{"compound": "β-N₄Si₃", "system": "P_Si–Oᵢ, total magnetization (μB): 1 for q = -2, 0 for q = -3, metastable minimum for q = -3", "method": "DD-r²SCAN", "remark": "one charge is never the lowest (negative U); one vibration describes it poorly; such values missed their lab check", "mean number of phonons emitted (Huang–Rhys factor) on relaxing in charge state -2 from the charge -3 geometry": 59, "effective phonon energy ħΩ in charge state -2, along the -2/-3 configuration coordinate [meV]": 31, "mean number of phonons emitted (Huang–Rhys factor) on relaxing in charge state -3 from the charge -2 geometry": 38, "effective phonon energy ħΩ in charge state -3, along the -2/-3 configuration coordinate [meV]": 56, "emission FWHM at 0 K for hole capture in charge state -3 [eV]": 0.56}
{"compound": "gaseous GeCl(NH2)2", "system": "name: diamidochlorogermanium", "method": "binary-encounter-Bethe (BEB) theory on G0W0 levels//ωB97X-D3(BJ)", "remark": "not checked against measurements", "incident electron energy at maximum ionization cross section [eV]": 69}